First-principles data

| crystal | space group | system | theory | result |
|---|---|---|---|---|
| ZrCu₄Al₈ | Immm, #71 | neutral interstitial C, simulation box of 26 atoms | BEEF-vdW | density of states N(E) averaged over approximately E_F ± 0.4 eV 0.316 states/eV per atom |
| Sc₄AsTe₂Se₂ | C2/m, #12 | - | BEEF-vdW | density of states N(E) averaged over approximately E_F ± 0.4 eV 0.416 states/eV per atom; Sc₄AsSe₄–Sc₄AsTe₄ mixing energy (I4/m endmembers as reference) 20.10 meV/atom |